DFT results

| Compound | System | Method | Remark | Proportion of the additional electron's orbital in the relaxed negative ion not described by the free atoms' occupied shells [%] | Root-mean-square radius of the excess electron's orbital at the optimized anion geometry [angstrom] |
|---|---|---|---|---|---|
| gaseous BCl3(PH3) | name: trichloro(phosphine)boron | ωB97M-V//ωB97X-D3(BJ) | - | 13 | 2.1 |
| gaseous Rh(SiH3)(CO)2 | name: dicarbonyl(silyl)rhodium | ωB97M-V//ωB97X-D3(BJ) | - | 6 | 2.3 |
| gaseous GeMe3(StBu) | name: (tert-butanethiolato)trimethylgermane | ωB97M-V//ωB97X-D3(BJ) | the ion is at best metastable | 5 | 2.4 |
| gaseous GaMe2(SiCl3) | name: dimethyl(trichlorosilyl)gallium | ωB97M-V//ωB97X-D3(BJ) | - | 9 | 2.2 |
| gaseous SnMe3(OH) | name: hydroxotrimethyltin | ωB97M-V//ωB97X-D3(BJ) | the ion is at best metastable | 8 | 2.4 |